DFT results

Calculations on the neutral Ti_Ta defect in Ti3TaC2 in P63/mmc, no. 194 (48-atom cell) with HSE yield a density of states within about 0.4 eV of the Fermi energy of 0.454 states/eV per atom.
With r2SCAN+D3(BJ), we obtain for Sn3PtS8 in P-3m1 a conduction-band effective mass of 1.35 m_e.